Simulation summary

- clean (110) facet of Mo, reaction SiH2(NEt2)2 → SiH(NEt2)2* + H* (SiH2(NEt2)2 = bis(diethylamino)silane), 1.12 nm² cell: r2SCAN+rVV10 (remark: not checked against measurements) reaction energy (from the separated reactants to the adsorbed products) -3.77 eV
- single Cu atom on free-standing graphene with a C monovacancy: HSE06+rVV10 on r2SCAN+rVV10 geometries (remark: not checked against measurements; leaving the opening costs more) barrier to pass through the sheet from where it lands 1.07 eV
- clean (100)-oriented TiN surface, reaction [C6H6N]* + Ru(C6H6)(chd) → [C6H6N]Ru(C6H6)* + chd (Ru(C6H6)(chd) = (benzene)(1,3-cyclohexadiene)ruthenium) at a full inhibitor layer of aniline (bound by aniline → C6H6N* + ½ H2; 4.5 per nm²), 1.78 nm² cell, gas at 10 Pa: transition-state theory on optB88-vdW//r2SCAN+rVV10 (remark: not checked against measurements; from a constrained structure, not a true saddle; the final products' energy is unknown; with estimated vibrations) log10 of the net rate per site in s⁻¹, ignoring competing reactions (150 °C) -58.8, log10 of the net rate per site in s⁻¹, ignoring competing reactions (250 °C) -47.8, log10 of the net rate per site in s⁻¹, ignoring competing reactions (350 °C) -40.3
- amorphous InGaZnO4 (cooled at 3 K/ps), O atom (neighbours Ga at 1.80 Å (which has 4 O), In at 2.08 Å (6 O), In at 2.31 Å (5 O)), defect-free, quenched sample 1, 1 eV broadening, energy scale calibrated to ZnO's measured peak: LAK with a full core hole on r2SCAN geometries (remark: such values missed their lab check; a learned potential made the glass) onset of the O K-edge absorption (where the cross-section reaches 0.25 Mb) 531.64 eV, centroid of the O K-edge absorption (over 528 to 548 eV) 538.35 eV, peak energy of the O K-edge absorption (1st of 2 peaks) 533.1 eV, peak energy of the O K-edge absorption (2nd of 2 peaks) 537.7 eV
- amorphous Al2O3 with 7.2 OH per nm², reaction O-[C4H12NSi]* + MoOCl4 → O-MoCl4(O[C4H12NSi])* at a full inhibitor layer of bis(dimethylamino)dimethylsilane (bound by SiMe2(NMe2)2 + H* → SiC4H12N* + C2H7N; 1.8 per nm²), 1.11 nm² cell, gas at 10 Pa: transition-state theory on rev-vdW-DF2//r2SCAN+rVV10 (remark: not checked against measurements; from a constrained structure, not a true saddle; one patch of a glass that a learned potential made; the product can fall back, so it assumes a further step that takes 1 s; the slab has a lower form; with estimated vibrations) log10 of the net rate per site in s⁻¹, ignoring competing reactions (250 °C) -8.8, log10 of the net rate per site in s⁻¹, ignoring competing reactions (400 °C) -8.6, log10 of the net rate per site in s⁻¹, ignoring competing reactions (550 °C) -9.5
- the gas-phase reaction ZnH(tBu) → ZnH2 + Me2C=CH2: transition-state theory on ωB97M(2)//PBE0-D3(BJ) (remark: not checked against measurements) log10 of the high-pressure rate constant in s⁻¹ (200 °C) -7.6, log10 of the high-pressure rate constant in s⁻¹ (300 °C) -3.9, log10 of the high-pressure rate constant in s⁻¹ (400 °C) -1.2
- amorphous phase of SiO2, one Kr atom, at one cell's lowest site, centred 3.09 Å from the nearest atom of the undisturbed glass, closest contact Kr to O 3.16 Å, at rest: r2SCAN+rVV10 (remark: a learned potential made the glass) Bader charge of Kr 0.01 e, largest displacement of an atom of the glass 0.08 Å, strain energy of the glass 0.01 eV
- Rh (space group Fm-3m), randomly distributed substitutional Si on Rh sites, 2.9 per 100 lattice sites, atoms at rest, averaged over directions: PBEsol + Kubo-Greenwood (remark: not checked against measurements) residual resistivity 10.4 μΩ cm, residual resistivity per defect concentration 3.6 μΩ cm per % of sites
- gas-phase dissociation Ir(EtCp)(cod)⁺ → Ir(EtCp)⁺ + cod, cod: 1,5-cyclooctadiene: ωB97M-V//ωB97X-D3(BJ) (remark: not checked against measurements) dissociation energy at 0 K 4.83 eV
- gas-phase reaction La(hmds)3 → La(hmds)2 + hmds, hmds: bis(trimethylsilyl)amido: a collision-limit estimate on r2SCAN-D4//PBE0-D3(BJ) (remark: not checked against measurements) log10 of an upper bound on the high-pressure rate constant in s⁻¹ (200 °C) -28.7, log10 of an upper bound on the high-pressure rate constant in s⁻¹ (300 °C) -19.7, log10 of an upper bound on the high-pressure rate constant in s⁻¹ (400 °C) -13.4
- amorphous In-Ga-Zn oxide (In:Ga:Zn = 3:1:2), O atom (bonded to 3 In and 1 Zn at 1.97 to 2.35 Å), defect-free, quenched sample 5: HSE06 on r2SCAN geometries (remark: such values missed their lab check; a learned potential made the glass) quadrupole coupling C_Q of ¹⁷O -1.44 MHz
- In-substituted Si3Ge (P-4m2, 12.5% of the Ge sublattice, dopant concentration 1.5×10²¹ cm⁻³), ordered alloy, periodic array of neutral dopants, at the undoped r2SCAN lattice, no spin-orbit coupling: TASK on r2SCAN geometries (remark: not checked against measurements) energy of the conduction valley at 0.33 of the way from Γ to Z relative to the band edge (undoped host) 0.254 eV, change on doping in the energy of the conduction valley at 0.33 of the way from Γ to Z relative to the band edge -0.004 eV
- LaScO3 perovskite, (110) film at -2% biaxial strain, space group Pnma, pseudocubic axes a ≤ b: r2SCAN+rVV10 (remark: not checked against measurements) lattice constant a 4.050 Å, lattice constant b 4.050 Å, lattice constant c 3.961 Å, volume per formula unit 64.91 Å³, mean bond angle at the anions that join octahedra 148.6 degrees, largest deviation of a cell angle from 90° 2.5 degrees
- Al3Zr (space group I4/mmm), Mg_Al, the 4c Al site, D023 structure: LAK + defect scattering theory (remark: not checked against measurements) residual resistivity in the dilute limit (averaged over directions) 2.77 μΩ cm per at.%
- free-standing SnO monolayer with an F adatom: dielectric-dependent range-separated hybrid r2SCAN (remark: the defect holds the carrier little better than the perfect sheet does; such values missed their lab check) transition level above valence band (-1/-2) 5.15 eV, transition level below conduction band (-1/-2) 0.47 eV, transition level relative to the vacuum level (-1/-2) -1.90 eV
- gaseous MoCpF, name: (cyclopentadienyl)fluoromolybdenum: ωB97M-V//ωB97X-D3(BJ) (remark: the singlet is spin-contaminated, so the true gap is probably about twice this) electronic energy of the singlet relative to the triplet 0.18 eV
- isolated Ru adatom on Cu(110) under 3% biaxial tensile strain: transition-state theory on RPBE with r2SCAN+rVV10's prefactor (remark: not checked against measurements; the adatom is metastable, as it's lower once it enters or rearranges the surface) rate per path of hopping in the easiest direction (25 °C) 1.6e+06 s⁻¹, rate per path of hopping in the easiest direction (100 °C) 2.8e+07 s⁻¹, rate per path of hopping in the easiest direction (250 °C) 7.4e+08 s⁻¹, rate per path of hopping in the easiest direction (400 °C) 4.5e+09 s⁻¹
- reaction 1/2 IrAl(s) + Al(CH3)3(g) → 1/2 IrAl3(s) + 3/4 C(s) + 9/4 CH4(g): RPBE//rev-vdW-DF2 (remark: this method missed its lab check, putting depositions too far uphill) electronic reaction energy -1.53 eV, reaction free energy with each gas at 1 bar (200 °C) -1.87 eV, reaction free energy with each gas at 1 bar (300 °C) -1.95 eV, reaction free energy with each gas at 1 bar (400 °C) -2.02 eV
- the reaction Ru(MeCp)2* → Ru(cyclo[C(CH2)CHCHCHCH])(MeCp)* + H* on Ru(0001): harmonic transition-state theory on RPBE//rev-vdW-DF2 (remark: the reactant is unbound in this method, so this means little) log10 of the forward rate constant in s⁻¹ (200 °C) 7.0, log10 of the forward rate constant in s⁻¹ (300 °C) 8.1, log10 of the forward rate constant in s⁻¹ (400 °C) 8.9
- rutile SnO2, Ti_Sn, in its lowest form at each charge: DD-r2SCAN (remark: the supercell may bias an open shell's anisotropy; not checked against measurements) lowest principal value of the elastic dipole (positive if it expands the crystal) (charge +1, Fermi level at the valence band top) -9.5 eV, middle principal value of the elastic dipole (positive if it expands the crystal) (charge +1, Fermi level at the valence band top) -6.1 eV, highest principal value of the elastic dipole (positive if it expands the crystal) (charge +1, Fermi level at the valence band top) 1.3 eV
- clean (110) facet of W, reaction Zr(NMe2)4 → C8H23N4Zr* + H* (by C-H scission; Zr(NMe2)4 = tetrakis(dimethylamido)zirconium) at a full inhibitor layer of bis(dimethylamino)dimethylsilane (bound by SiMe2(NMe2)2 → SiC4H12N* + C2H6N*; 1.3 per nm²), 1.48 nm² cell, gas at 10 Pa: transition-state theory on r2SCAN+rVV10 (remark: not checked against measurements; with estimated vibrations) Arrhenius activation energy of the reaction from the adsorbed state (250 °C) 1.30 eV, log10 of the prefactor of the reaction from the adsorbed state in s⁻¹ (250 °C) 8.0, log10 of the rate constant of the reaction from the adsorbed state in s⁻¹ (250 °C) -4.6, log10 of the reaction probability per collision (250 °C) -17.0
- bare RuAl(110), O atom (bonded to C, and to Al and Ru of the surface) of intact adsorbed HCOOH, coverage 1.00 per nm²: RPBE ΔSCF on r2SCAN+rVV10 geometries (remark: not checked against measurements; at best metastable, as a reacted form is lower) core-level O 1s binding-energy shift (relative to O bonded to C in gaseous HCOOH, after adding the adsorbate-free surface's work function) -2.83 eV
- InAs(110) surface, no adsorbates or surface termination groups, reaction MoO2Cl2 → MoO2Cl* + Cl* (dissociative adsorption), 1.57 nm² cell: r2SCAN+rVV10 Bader charge of the reacting In atom at the transition state 0.97 e, Bader charge of the reacting As atom at the transition state -0.79 e, Bader charge of the reacting Mo atom at the transition state 2.21 e, Bader charge of the reacting Cl atom at the transition state -0.65 e
- gas-phase reaction cyclo[CH(CH2CH3)CH2CH2CH2CH2CH2] → cyclo[CH2CH2CH2CH2CH2CH] + C2H5: a collision-limit estimate on PBE0-D3(BJ) with Lindemann falloff (remark: not checked against measurements) log10 of an upper bound on the rate constant in s⁻¹ (300 °C, in 100 Pa of N2) -10.9